Simulation summary

hydroxylated α-Al2O3(0001), with 15.3 bridging OH per nm², reaction O-H* + Si(NCO)4 → O-Si(NCO)3* + HNCO (first ligand exchange), 1.37 nm² cell | RPBE//r2SCAN+rVV10 (remark: not checked against measurements) | energy of adsorption of the unreacted species (exothermic taken as negative): 0.33 eV | E(separated products) − E(separated reactants): 0.38 eV | reaction energy from separated reactants to separated products at the most favorable site found: 0.36 eV | reaction energy ΔE from non-interacting reactants to adsorbed products, desorption not included: 0.43 eV | energy of desorption of the volatile reaction product: -0.05 eV